Computed values

crystal & symmetry & case & functional & remark & volume [Å^3/atom] \\
\hline
trigonal In$_3$P$_2$Sb & #156 & - & r2SCAN & - & 28.7 \\
LiNO3 & R-3c & - & PBE & - & 10.0 \\
tetragonal Hf$_2$Rh$_3$Zn$_3$ & #99 & biaxial ε$_∥$ = +1%, (001) plane & PBE & - & 16.1 \\
tetragonal InY$_2$AlN$_4$ & #115 & - & PBEsol & - & 14.7 \\
rhombohedral InAlPSb & #160 & - & r2SCAN & - & 27.5 \\
YCrO3 & Pnma & - & MACE-MPA-0+D3(BJ) (machine-learned potential) & not the ground state & 11.3 \\
TaZr2Si3C6 & P3m1 & - & PBEsol & - & 12.7 \\
FePtNi & Imm2 & - & EAM (force field) & - & 11.9 \\
tetragonal Sb$_2$Se & #141 & - & PET-OMAD-S (machine-learned potential) & - & 27.9 \\
rhombohedral In$_2$PSb & #160 & - & PBEsol & - & 29.7 \\
Ba3CoGe5O14 & P321 & - & PBE+U & - & 14.9 \\
trigonal WTiAl$_{10}$ & #149 & - & PBEsol & - & 15.5 \\